Computed values

| Compound | Case | Theory | Remark | Result |
|---|---|---|---|---|
| InAs:Si (F-43m, [Si] = 1.1×10²¹ cm⁻³, 6.25% of the In sublattice) | periodic doping, neutral charge state, lattice vectors held at pristine r2SCAN+rVV10 values, SOC off | r2SCAN meta-GGA | not checked against measurements | ΔE_VBM (doped minus undoped, host cores aligned) -0.111 eV; VBM spectral weight 94 %; atom-projected weight of Si at the valence band edge E_V 0.6 %; shift of the conduction band minimum on doping, referenced to the host atomic cores -0.208 eV; spectral weight P_Km(k) of the conduction band edge state 95 %; Si contribution to the conduction band minimum 3.4 % |
| P63mc phase of ZnO incorporating 1.2×10²¹ La atoms per cm³ in place of 2.78% of its Zn atoms | periodic dopants in the neutral charge state, lattice vectors of the r2SCAN-relaxed undoped host, spin-orbit effects omitted | r2SCAN meta-GGA | not checked against measurements | ΔE_VBM (doped minus undoped, host cores aligned) -0.006 eV; VBM spectral weight 90 %; atom-projected weight of La at the valence band edge E_V 0.1 %; shift of the conduction band minimum on doping, referenced to the host atomic cores 0.051 eV; spectral weight P_Km(k) of the conduction band edge state 93 %; La contribution to the conduction band minimum 1.1 % |
| P-substituted SiGe (F-43m, 1.56% P occupancy on the Si site, 3.7×10²⁰ cm⁻³) | ordered-alloy model without spin-orbit coupling, periodic arrangement of neutral dopant atoms, undoped bulk r2SCAN cell dimensions | LAK on r²SCAN geometries | not checked against measurements | ΔE_VBM (doped minus undoped, host cores aligned) -0.027 eV; VBM spectral weight 99 %; atom-projected weight of P at the valence band edge E_V 0.6 %; shift of the conduction band minimum on doping, referenced to the host atomic cores -0.041 eV; spectral weight P_Km(k) of the conduction band edge state 96 %; P contribution to the conduction band minimum 3.5 % |
| P63mc phase of ZnO incorporating 2.6×10²¹ Mg atoms per cm³ in place of 6.25% of its Zn atoms | periodic dopants in the neutral charge state, lattice vectors of the r2SCAN-relaxed undoped host, spin-orbit effects omitted | LAK on r²SCAN geometries | not checked against measurements | ΔE_VBM (doped minus undoped, host cores aligned) -0.054 eV; VBM spectral weight 93 %; atom-projected weight of Mg at the valence band edge E_V 0.1 %; shift of the conduction band minimum on doping, referenced to the host atomic cores 0.080 eV; spectral weight P_Km(k) of the conduction band edge state 99 %; Mg contribution to the conduction band minimum 1.3 % |
| β-Ga2O3 (C2/m) with Al on 2.5% of the Ga sites (9.5×10²⁰ cm⁻³) | periodic array of neutral dopants, site beside 6 O, at the undoped r2SCAN lattice, site symmetry m, no spin-orbit coupling | TASK on r²SCAN geometries | not checked against measurements; another form is close in energy, and other methods may prefer it | ΔE_VBM (doped minus undoped, host cores aligned) 0.011 eV; VBM spectral weight 99 %; atom-projected weight of Al at the valence band edge E_V 0.0 %; shift of the conduction band minimum on doping, referenced to the host atomic cores 0.029 eV; spectral weight P_Km(k) of the conduction band edge state 100 %; Al contribution to the conduction band minimum 0.4 % |
| SnO2:Si (P42/mnm, 2.08% of Sn sites, [Si] = 5.7×10²⁰ cm⁻³) | periodic dopants in the neutral charge state, lattice vectors of the r2SCAN-relaxed undoped host, spin-orbit effects omitted | LAK on r²SCAN geometries | not checked against measurements | ΔE_VBM (doped minus undoped, host cores aligned) 0.099 eV; VBM spectral weight 78 %; atom-projected weight of Si at the valence band edge E_V 0.0 %; shift of the conduction band minimum on doping, referenced to the host atomic cores -0.031 eV; spectral weight P_Km(k) of the conduction band edge state 100 %; Si contribution to the conduction band minimum 0.7 % |
| Bi-substituted InAs (F-43m, 3.12% Bi occupancy on the As site, 5.6×10²⁰ cm⁻³) | periodic doping, neutral charge state, lattice vectors held at pristine r2SCAN+rVV10 values, SOC off | r2SCAN meta-GGA | not checked against measurements | ΔE_VBM (doped minus undoped, host cores aligned) 0.064 eV; VBM spectral weight 95 %; atom-projected weight of Bi at the valence band edge E_V 6.5 %; shift of the conduction band minimum on doping, referenced to the host atomic cores 0.021 eV; spectral weight P_Km(k) of the conduction band edge state 99 %; Bi contribution to the conduction band minimum 1.0 % |
| tantalum-doped P6₃mc ZnO with 2.08% substitution on the zinc sublattice (8.8×10²⁰ dopant atoms/cm³) | neutral dopants in a periodic supercell, lattice constants fixed at the undoped r2SCAN values, 3m site symmetry, without SOC | TASK on r²SCAN geometries | not checked against measurements | ΔE_VBM (doped minus undoped, host cores aligned) -0.034 eV; VBM spectral weight 82 %; atom-projected weight of Ta at the valence band edge E_V 0.1 %; shift of the conduction band minimum on doping, referenced to the host atomic cores 0.537 eV; spectral weight P_Km(k) of the conduction band edge state 61 %; Ta contribution to the conduction band minimum 1.7 % |
| C-substituted GaAs (F-43m, 3.12% C occupancy on the As site, 6.9×10²⁰ cm⁻³) | periodic dopants in the neutral charge state, lattice vectors of the r2SCAN-relaxed undoped host, spin-orbit effects omitted | r2SCAN meta-GGA | not checked against measurements | ΔE_VBM (doped minus undoped, host cores aligned) 0.028 eV; VBM spectral weight 98 %; atom-projected weight of C at the valence band edge E_V 1.7 %; shift of the conduction band minimum on doping, referenced to the host atomic cores -0.134 eV; spectral weight P_Km(k) of the conduction band edge state 86 %; C contribution to the conduction band minimum 3.4 % |
| tantalum-doped SnO2 (space group P42/mnm) with 4.17% of the tin substituted (1.1×10²¹ dopant atoms/cm³) | periodic dopants in the neutral charge state, lattice vectors of the r2SCAN-relaxed undoped host, spin-orbit effects omitted | HSE06 on r²SCAN geometries | not checked against measurements | ΔE_VBM (doped minus undoped, host cores aligned) -0.041 eV; VBM spectral weight 99 %; atom-projected weight of Ta at the valence band edge E_V 0.0 %; shift of the conduction band minimum on doping, referenced to the host atomic cores -0.029 eV; spectral weight P_Km(k) of the conduction band edge state 97 %; Ta contribution to the conduction band minimum 1.0 % |
| Si3Ge (P-4m2) with Sn on 12.5% of the Ge sites (1.5×10²¹ cm⁻³) | ordered alloy, periodic array of neutral dopants, at the undoped r2SCAN lattice, no spin-orbit coupling | TASK on r²SCAN geometries | not checked against measurements | ΔE_VBM (doped minus undoped, host cores aligned) 0.060 eV; VBM spectral weight 98 %; atom-projected weight of Sn at the valence band edge E_V 7.0 %; shift of the conduction band minimum on doping, referenced to the host atomic cores -0.027 eV; spectral weight P_Km(k) of the conduction band edge state 98 %; Sn contribution to the conduction band minimum 5.8 % |
| Sn-substituted SiGe (F-43m, 0.926% Sn occupancy on the Ge site, 2.2×10²⁰ cm⁻³) | ordered-alloy model without spin-orbit coupling, periodic arrangement of neutral dopant atoms, undoped bulk r2SCAN cell dimensions | TASK on r²SCAN geometries | not checked against measurements | ΔE_VBM (doped minus undoped, host cores aligned) 0.008 eV; VBM spectral weight 100 %; atom-projected weight of Sn at the valence band edge E_V 0.9 %; shift of the conduction band minimum on doping, referenced to the host atomic cores 0.000 eV; spectral weight P_Km(k) of the conduction band edge state 100 %; Sn contribution to the conduction band minimum 0.5 % |
| SnO2 (P42/mnm) with As on 6.25% of the Sn sites (1.7×10²¹ cm⁻³) | periodic array of neutral dopants, at the undoped r2SCAN lattice, no spin-orbit coupling | TASK on r²SCAN geometries | not checked against measurements | ΔE_VBM (doped minus undoped, host cores aligned) 0.024 eV; VBM spectral weight 99 %; atom-projected weight of As at the valence band edge E_V 0.0 %; shift of the conduction band minimum on doping, referenced to the host atomic cores -0.585 eV; spectral weight P_Km(k) of the conduction band edge state 84 %; As contribution to the conduction band minimum 11 % |
| In2O3 (cubic, Ia-3) with a substitutional Zr content of 9.5×10²⁰/cm³ (3.12% of In lattice sites) | neutral dopant in a periodic supercell, site coordinated by 6 O, undoped r2SCAN lattice parameters, site symmetry 2, without SOC | HSE06 on r²SCAN geometries | not checked against measurements; another form is close in energy, and other methods may prefer it | ΔE_VBM (doped minus undoped, host cores aligned) -0.053 eV; VBM spectral weight 95 %; atom-projected weight of Zr at the valence band edge E_V 0.0 %; shift of the conduction band minimum on doping, referenced to the host atomic cores -0.040 eV; spectral weight P_Km(k) of the conduction band edge state 98 %; Zr contribution to the conduction band minimum 0.5 % |
| 3C-SiC (F-43m) with Bi on 6.25% of the Si sites (3.0×10²¹ cm⁻³) | periodic array of neutral dopants, at the undoped r2SCAN lattice, no spin-orbit coupling | r2SCAN meta-GGA | not checked against measurements | ΔE_VBM (doped minus undoped, host cores aligned) -0.120 eV; VBM spectral weight 91 %; atom-projected weight of Bi at the valence band edge E_V 3.3 %; shift of the conduction band minimum on doping, referenced to the host atomic cores -0.068 eV; spectral weight P_Km(k) of the conduction band edge state 93 %; Bi contribution to the conduction band minimum 9.2 % |
| Si-substituted GaAs (F-43m, 1.56% Si occupancy on the As site, 3.4×10²⁰ cm⁻³) | periodic dopants in the neutral charge state, lattice vectors of the r2SCAN-relaxed undoped host, spin-orbit effects omitted | r2SCAN meta-GGA | not checked against measurements | ΔE_VBM (doped minus undoped, host cores aligned) 0.062 eV; VBM spectral weight 95 %; atom-projected weight of Si at the valence band edge E_V 2.5 %; shift of the conduction band minimum on doping, referenced to the host atomic cores 0.044 eV; spectral weight P_Km(k) of the conduction band edge state 98 %; Si contribution to the conduction band minimum 0.3 % |